HISS run on wurtzite GaN, interstitial fluorine atom adjacent to an interstitial hydrogen atom (F_i–H_i), net spin moment: 1 μB for charge +1, 0 μB for charge 0, metastable defect configuration for charge 0 (remark: the same atoms are lower as another defect) finished: generalised configuration coordinate offset ΔQ between the +1 and 0 charge states = 5.27 amu^½ Å, largest shift in atomic position between the relaxed +1 and 0 charge states = 0.56 Å
r²SCAN run on alpha-quartz SiO2 (space group P3221), vacancy on the silicon sublattice adjacent to an interstitial hydrogen atom (V_Si–H_i), net spin moment: 1 μB for charge -2, 0 μB for charge -3, metastable defect configuration for charge -2 (remark: one charge is never the lowest (negative U); an unsure charge correction) finished: generalised configuration coordinate offset ΔQ between the -2 and -3 charge states = 1.90 amu^½ Å, largest shift in atomic position between the relaxed -2 and -3 charge states = 0.20 Å
HSE06 run on interstitial O near the interface of amorphous HfO2 on amorphous InGaZnO4, 1.1 Å into the amorphous HfO2 from interface 2, bonded to 1 Hf + 1 O + 1 Zn at charge +2, bonded to 3 Hf at charge -2 (remark: one site in one model; one charge is only metastable; this method missed its lab check; includes rebonding) finished: mass-weighted structural difference between the equilibrium geometries in charge states 0 and -1 = 7.1 amu^½ Å
HSE06 run on C at an interstitial site near the interface between (0001)-oriented 4H-SiC and its Al2O3 overlayer, a-Al2O3 on 4H-SiC(000-1), C face, interface 2, 0.5 Å into the Al2O3, neighbours 1 C, 3 Si at q = +2, 2 Al, 1 C, 1 Si at q = -4 (remark: one site in one model; includes a wider rearrangement of the stack; involves a charge that breaks a bond of the interface's own; not converged with the cell's size; this method missed its lab check; includes rebonding) finished: mass-weighted structural difference between the equilibrium geometries in charge states 0 and -2 = 12.7 amu^½ Å